## diffusion of the Si vacancy along the Σ3 (112)[1-10] symmetric tilt grain boundary in fluorite CoSi2
DFT (PBEsol) results
remark: not checked against measurements
energy of the defect at the boundary minus that of the same defect in bulk CoSi2: -0.93 eV